First-principles data

In2GaAl3N6 (R3), neutral N vacancy (site 1 of 4), 48-atom cell by r2SCAN+rVV10 → calculated maximum bandgap in the neighbourhood of the Fermi energy 2.335 eV, calculated energy gap between occupied and unoccupied states 0.000 eV